First-principles data

compound; symmetry; system; functional; result
BI5Pb; P4/n; -; r²SCAN+rVV10; net moment 0.00 μB/atom
C8Na; R3m; -; r²SCAN+rVV10, from the optical spectrum; plasma energy of the free electrons 4.70 eV
B2O9Si2Zn2; P-4; -; r²SCAN+rVV10; "lowest optical vibration at Γ 48 cm⁻¹; highest vibration at Γ, with the longitudinal shift 1492 cm⁻¹"
B12Lu; Fm-3m; wavelength: 633, thickness: 10; r²SCAN, for the best-conducting or the mean polarisation; energy of the lowest plasmon for the best-conducting or the mean polarisation 1.58 eV
Al5B4Mo4Ni3; Pmmm; -; r2SCAN; bulk modulus 216 GPa
In2LiMoZr2; P4/mmm; -; linear response in PBEsol; electron-phonon coupling λ 0.85
CaGePb2S4; R-3m; -; r2SCAN; volume 24.1 Å³/atom
As2Mg6O21V4; C2; -; r2SCAN; energy of formation -2.53 eV/atom